V5Ru3 (P4/mmm) (+0.75% biaxial strain in the (001) plane) was studied in PET-OMat-S (machine-learned potential), where its strain energy Es equals 1.849 meV/atom and its average in-plane stress (σxx + σyy)/2 (tensile > 0) equals 2.958 GPa.
Within PET-MAD-S 1.6 (machine-learned potential), NaCl-type InP (-1% biaxial strain in the (001) plane) is found to have a strain energy Es of 2.403 meV/atom and an average in-plane stress (σxx + σyy)/2 (tensile > 0) of -1.893 GPa.
Within SevenNet-0 (machine-learned potential), W4CuAgGa2 (Pm) (+3% biaxial strain in the (001) plane, other dimensions held) (remark: doubtful: it relaxed to a cell whose proportions differ from the given one's by over 8%) is found to have a strain energy Es of 28.46 meV/atom and an average in-plane stress (σxx + σyy)/2 (tensile > 0) of 8.956 GPa.
WMo2S2Te4 (P3m1) (+2% uniaxial strain along [11-20]) was studied in r2SCAN+D3(BJ), where its strain energy Es equals 4.114 meV/atom and its uniaxial stress (+ tensile, − compressive) equals 2.826 GPa.
Within PET-OMat-S (machine-learned potential), CoPtCu5 (Cm) (+1% biaxial strain in the (001) plane) is found to have a strain energy Es of 1.810 meV/atom and an average in-plane stress (σxx + σyy)/2 (tensile > 0) of 2.344 GPa.
K6AsBi (P-6m2) (+1% biaxial strain in the (10-10) plane) was studied in SCAN+rVV10, where its strain energy Es equals 0.589 meV/atom and its average in-plane stress (σxx + σyy)/2 (tensile > 0) equals 0.259 GPa.
Hf3Rh2PdAl3 (P-62m) (-2% biaxial strain in the (0001) plane) was studied in GGA-PBEsol (remark: doubtful), where its strain energy Es equals 6.069 meV/atom.
Fe5Sn (P-3m1) (-1.5% biaxial strain in the (0001) plane) was studied in PET-OMat-S (machine-learned potential), where its strain energy Es equals 5.218 meV/atom and its average in-plane stress (σxx + σyy)/2 (tensile > 0) equals -4.338 GPa.
Within PET-OMAD-S (machine-learned potential), Ni2B (I4/mcm) (+4.5% shear strain between [001] and [100]) is found to have a strain energy Es of 4.848 meV/atom and a shear stress component of 4.073 GPa.
In5Ga2AlN8 (P3m1) (+2.25% shear strain between [1-100] and [11-20]) was studied in PET-OMAD-S+D3(BJ) (machine-learned potential), where its strain energy Es equals 1.325 meV/atom and its shear stress component equals 1.373 GPa.
Within SevenNet-l3i5 (machine-learned potential), B2 TiRu (Pm-3m) (-1% uniaxial strain along [111]) is found to have a strain energy Es of 0.750 meV/atom and a uniaxial stress (+ tensile, − compressive) of -1.639 GPa.
LaPd4Al3 (C2/m) (+1% biaxial strain in the (0001) plane) was studied in PET-OMat-S (machine-learned potential), where its strain energy Es equals 2.141 meV/atom and its average in-plane stress (σxx + σyy)/2 (tensile > 0) equals 1.877 GPa.
Ta3NbO10 (Cm) (+1.6% biaxial strain in the (001) plane, other dimensions held) was studied in PET-OMat-S+D3(BJ) (machine-learned potential), where its strain energy Es equals 11.98 meV/atom and its average in-plane stress (σxx + σyy)/2 (tensile > 0) equals 8.238 GPa.
Ta3W2Mo3 (Pmmm) (+1% biaxial strain in the (001) plane) was studied in EAM (force field), where its strain energy Es equals 3.861 meV/atom and its average in-plane stress (σxx + σyy)/2 (tensile > 0) equals 3.741 GPa.
NaLaZr2O6 (R3) (-1.5% uniaxial strain along [1-100]) was studied in GGA-PBEsol, where its strain energy Es equals 1.919 meV/atom and its uniaxial stress (+ tensile, − compressive) equals -2.912 GPa.
Within MACE-MPA-0 (machine-learned potential), CdSiP2 chalcopyrite (+0.75% biaxial strain in the (001) plane) is found to have a strain energy Es of 0.729 meV/atom and an average in-plane stress (σxx + σyy)/2 (tensile > 0) of 0.703 GPa.